LDA gives Ta5NbIn2 [I4/mmm, No. 139] (remark: doubtful: it includes the strain energy of another functional's geometry) an energy of mixing ΔE_mix (reference states: Ta3In and Nb3In, both in space group P4/mmm) of 7.028 meV/atom.